Computed values

FePtPdNi5 [P4/mmm, #123] by LDA => E_form 0.0 eV atom⁻¹
Ti5Ir [C2/m, #12] by r²SCAN+D3(BJ)-ATM => E_form -0.4 eV atom⁻¹
Ge2SSe3 [P-1, #2] by rev-vdW-DF2 => E_form -0.2 eV atom⁻¹
SrAu4As4 [I4/m, #87] by SOGGA (remark: doubtful: it includes the strain energy of another functional's geometry) => E_form -0.2 eV atom⁻¹
PrScOS2 [P4/nmm, #129] by r²SCAN (remark: doubtful: the cell isn't fully relaxed) => E_form -2.8 eV atom⁻¹
IrPt12Ga3 [P4/mmm, #123] by GGA-PBEsol => E_form -0.3 eV atom⁻¹
In5GaP5As [P3m1, #156] by HSE (remark: doubtful: it includes the strain energy of another functional's geometry) => E_form -0.3 eV atom⁻¹
RbAgSiCl6 [P312, #149] by r²SCAN => E_form -1.3 eV atom⁻¹
V3S2Te4 [P3m1, #156], FM spin arrangement by LDA (remark: doubtful: it includes the strain energy of another functional's geometry) => E_form -0.5 eV atom⁻¹
indium suboxide [P-3m1, #164] by RPA@r²SCAN => E_form -0.7 eV atom⁻¹
Po3P2 [R-3m] by N12 (remark: doubtful: it includes the strain energy of another functional's geometry) => E_form 0.3 eV atom⁻¹
TiNb2Ir4Al [R-3m, #166] by WC (remark: doubtful: it includes the strain energy of another functional's geometry) => E_form -0.6 eV atom⁻¹
Cd3Pb2Se5 [Imm2, #44] by vdW-DF-cx (remark: doubtful: it relaxed to a cell whose proportions differ from the given one's by over 8%) => E_form -0.4 eV atom⁻¹
TaNb2W4Ru [R-3m, #166] by BLYP (remark: doubtful: it includes the strain energy of another functional's geometry) => E_form 0.0 eV atom⁻¹
C2N4O4Se3 [C2/c, #15] by r²SCAN+D3(BJ) => E_form 0.4 eV atom⁻¹
xenon difluoride [I4/mmm, #139] by rVV10 => E_form -0.7 eV atom⁻¹ [measured: formation enthalpy = -162.8 kJ/mol (solid, 298.15 K)]
Y2O [P-3m1, #164] by HSE (remark: doubtful: it includes the strain energy of another functional's geometry) => E_form -1.9 eV atom⁻¹
Ag2Li2TiS4 [Cm, #8] by GGA-PBEsol => E_form -0.9 eV atom⁻¹
Hg3Be2S5 [R3m, #160] by GGA-PBEsol => E_form -0.4 eV atom⁻¹
K2WF6 [P-62m, #189] by r²SCAN => E_form -2.5 eV atom⁻¹
La6Co2Pd [P-31c, #163] by AM05 (remark: doubtful: it includes the strain energy of another functional's geometry) => E_form -0.1 eV atom⁻¹
Ti2TaNi [Ama2, #40] by GGA-PBEsol => E_form -0.2 eV atom⁻¹
Sn2VMo2Te10 [P-3m1, #164] by TM (remark: doubtful: it includes the strain energy of another functional's geometry) => E_form -0.1 eV atom⁻¹
CrCdO2 [R-3m, #166] by RPA@r²SCAN => E_form -1.6 eV atom⁻¹
MnNiPt6 [I4/mmm] by r²SCAN => E_form -0.3 eV atom⁻¹
HfV2N3 [P21/m] by HSE => E_form -1.3 eV atom⁻¹
chalcopyrite lithium indium diselenide by PET-MAD-S 1.6+D3(BJ) (machine-learned potential) => E_form -1.1 eV atom⁻¹
BeZnSn2As4 [I-4, #82] by PET-MAD-S 1.6 (machine-learned potential) => E_form -0.3 eV atom⁻¹
Co4PtAl5 [P4/mmm] by r²SCAN => E_form -0.6 eV atom⁻¹
La4Ge2SSe [Imma], Imma order with 46% unlike pairs by r²SCAN => E_form -1.7 eV atom⁻¹
V3Se4Te2 [P3m1], spins ferromagnetic by GAM (remark: doubtful: it includes the strain energy of another functional's geometry) => E_form -0.2 eV atom⁻¹
Nb4Mo3Co2 [P-3m1, #164] by PET-OMat-S (machine-learned potential) => E_form 0.0 eV atom⁻¹